## monoclinic CrCoP₂ (010) surface (#11), 10.7 Å film
PBEsol results
work function φ: 4.8 eV

## cubic InPd₃ (#221)
r2SCAN+SOC results
density of electronic states g(E) within roughly 0.2 eV on either side of the Fermi level: 0.727 states/eV per atom
average v_F: 3.736 10⁵ m/s